{"formula": "CaCu3O(PO4)3", "sg": "P21/m", "xc": "DFT-r2SCAN", "shortest P–O bond length [Å]": 1.49, "shortest Cu–O bond length [Å]": 1.79, "shortest Ca–O bond length [Å]": 2.22}
{"formula": "In2BiP", "sg": "I-42d", "xc": "r2SCAN+rVV10", "shortest In–P bond length [Å]": 2.57, "shortest In–Bi bond length [Å]": 2.89}
{"formula": "PtAgAu3", "sg": "C2/c", "xc": "DFT-r2SCAN", "shortest Pt–Au bond length [Å]": 2.83, "shortest Ag–Au bond length [Å]": 2.84}
{"formula": "Mg4Rh3Pd", "sg": "I4/mmm", "xc": "DFT-r2SCAN", "shortest Mg–Rh bond length [Å]": 2.67, "shortest Mg–Pd bond length [Å]": 2.70}
{"formula": "SrCa2LaRh", "sg": "P4/mmm", "xc": "DFT-r2SCAN", "shortest La–Rh bond length [Å]": 2.73, "shortest Ca–Rh bond length [Å]": 2.91, "shortest Sr–Ca bond length [Å]": 3.99}
{"formula": "GeOSe", "sg": "C2", "xc": "r2SCAN+rVV10", "shortest Ge–O bond length [Å]": 1.75, "shortest Ge–Se bond length [Å]": 2.36}
{"formula": "Li3SmS3", "sg": "R-3", "xc": "DFT-r2SCAN", "shortest Li–S bond length [Å]": 2.44, "shortest Sm–S bond length [Å]": 2.79}
{"formula": "Ti3In", "sg": "P21/m", "xc": "DFT-r2SCAN", "nearest-neighbour spacing d(Ti–Ti) [Å]": 2.82, "shortest Ti–In bond length [Å]": 2.87}
{"formula": "KMnThSe4", "sg": "P21/m", "xc": "r2SCAN+rVV10", "shortest Mn–Se bond length [Å]": 2.41, "shortest Th–Se bond length [Å]": 2.86, "shortest K–Se bond length [Å]": 3.27}
{"formula": "KHg2VBr8", "sg": "P-1", "xc": "r2SCAN+rVV10", "shortest V–Br bond length [Å]": 2.48, "shortest Hg–Br bond length [Å]": 2.55, "shortest K–Br bond length [Å]": 3.17}
{"formula": "gamma′-Fe3NiN", "xc": "DFT-r2SCAN", "shortest Fe–N bond length [Å]": 1.88, "shortest Fe–Ni bond length [Å]": 2.66}
{"formula": "Cs2VI4Br2", "sg": "P-1", "xc": "r2SCAN+U+rVV10", "shortest V–Br bond length [Å]": 2.42, "shortest V–I bond length [Å]": 2.77, "shortest Cs–Br bond length [Å]": 3.72}